Q: What does DFT (r2SCAN) give for a Mg2Sc2Zr(001) slab (space group I4/mmm, tetragonal) (t_film = 11.0 Å)?
A: The surface energy is 0.80 J m-2.

Q: What does optB88-vdW give for the point defect Ag_Bi (6-fold site) in triclinic bismuth orthoniobate (1 in every 4 substituted) (remark: doubtful: it includes the strain energy of another functional's geometry)?
A: The substitution energy E_sub is 4.35 eV.

Task: estimate the DFT (PBEsol) result for the neutral point defect N_Si in Ti5Si3N (space group P6_3/mcm, hexagonal) (supercell size: 36 atoms, reference: pure elements).
Answer: formation energy 1.13 eV

Task: estimate the optPBE-vdW result for CsTl2H3F6 (space group C2/m) (remark: doubtful: it includes the strain energy of another functional's geometry).
Answer: formation enthalpy -1.97 eV atom⁻¹

Q: What does DFT (r2SCAN) give for a slab model of the (10-10) surface of InBiO2 (~9 Å thick, indexed on the ordered crystal's axes, outermost Bi replaced by As)?
A: The DOS within ~0.2 eV of EF is 0.199 states/eV per atom.

Q: What does DD-RSH-CAM give for the point defect P_Se (site 1 of 3) in Rb2Sb2SSe3 (space group P1, triclinic) (1 in every 12 substituted) (remark: doubtful)?
A: The computed maximum gap around the Fermi energy is 1.387 eV.

Task: estimate the MACE-MPA-0 (machine-learned potential) result for the (11-20) surface of CoNiCu2 (space group R-3m) (7.4 Å film).
Answer: surface energy 2.01 J m-2

Task: estimate the hybrid DFT (HSE06) result for Sr2PbSnO6 (space group P2_1/c, monoclinic).
Answer: a 5.779 angstrom, length of lattice vector b 5.852 angstrom, lattice parameter c 10.03 angstrom, density ρ 7.152 g/cm3, average nearest-neighbor distance ⟨dNN⟩ 2.161 angstrom and conventional-cell β 125.1 °

Task: estimate the optB88-vdW result for the point defect Bi_Mo in W2MoTe6 (space group P-6m2, hexagonal) (1 in every 4 substituted) (remark: doubtful: the moment doesn't fit the electron count, so bands are partly filled on this k-mesh).
Answer: total spin magnetic moment of the cell 1.233 μ_B and highest spin magnetic moment among all atomic sites 0.214 μ_B

Q: What does r²SCAN+rVV10 give for vanadium incorporated on the cobalt sublattice in B2 cobalt monoaluminide (1 in every 16 substituted) (remark: doubtful)?
A: The DOS within ~0.4 eV of EF is 0.322 states/eV per atom, the spin polarization around the Fermi energy is 38.48 %, the total spin magnetic moment of the cell is 5.581 μ_B and the highest spin magnetic moment among all atomic sites is 2.101 μ_B.

Task: estimate the WC result for a HfPo(11-20) slab (space group P6_3/mmc, hexagonal) (t_film = 5.6 Å).
Answer: surface energy 0.85 J m-2

Q: What does r²SCAN+D3(BJ)-ATM give for a Rb2PdF6(111) slab (space group Fm-3m, cubic) (t_film = 14.8 Å)?
A: The computed bandgap is 2.80 eV.

Q: What does optB86b-vdW give for Si substituting for Ge (site 2 of 5) in Sn2Ge5 (space group P-1) (1 in 20)?
A: The DOS within ~0.4 eV of EF is 0.085 states/eV per atom.

Task: estimate the r²SCAN+SOC result for a neutral La vacancy in LaRhAl5 (space group P4/mmm) (28-atom cell, from the pure elements) (remark: doubtful: it includes the strain energy of another functional's geometry).
Answer: formation energy 3.33 eV

Task: estimate the optB88-vdW result for Sn substituting for Au in Nb3Au2 (space group I4/mmm) (1 in 10) (remark: doubtful: it includes the strain energy of another functional's geometry).
Answer: substitution energy E_sub 0.85 eV

Q: What does SevenNet-0 (machine-learned potential) give for Ru4IrNiAl4 (space group P4mm)?
A: The formation enthalpy is -0.56 eV atom⁻¹.

Task: estimate the DFT (PBEsol) result for the neutral point defect P_As in Al6P2AsSb3 (space group P3m1, trigonal) (supercell size: 48 atoms, reference: pure elements).
Answer: formation energy -0.14 eV

Q: What does SOGGA give for a Mn2Pt5Zn(100) slab (space group Pbam, orthorhombic) (t_film = 13.6 Å)?
A: The net magnetic moment μ is 1.10 μB/atom.

Task: estimate the DFT (PBEsol) result for CrRh2 (space group I4/mmm, tetragonal).
Answer: formation enthalpy -0.10 eV atom⁻¹

Task: estimate the r²SCAN+rVV10 result for Pb substituting for Li in LiCl (space group F-43m) (1 in 27).
Answer: total spin magnetic moment of the cell 1 μ_B and highest spin magnetic moment among all atomic sites 0.317 μ_B

Q: What does DFT (LDA) give for sodium tetrathiophosphate (space group Pmn2_1, orthorhombic) (remark: doubtful: it includes the strain energy of another functional's geometry)?
A: The formation enthalpy is -0.90 eV atom⁻¹.

Task: estimate the BEEF-vdW result for the neutral point defect V_Cu (site 2 of 7) in Pd2Cu13 (space group P-1, triclinic) (30 atoms/cell).
Answer: DOS within ~0.4 eV of EF 0.308 states/eV per atom

Task: estimate the DFT (PBEsol) result for AgGaSTe (space group I2_12_12_1, orthorhombic).
Answer: formation enthalpy -0.34 eV atom⁻¹

Task: estimate the hybrid DFT (HSE06) result for PtBiSb (space group P2_13, cubic).
Answer: DOS within ~0.4 eV of EF 0.198 states/eV per atom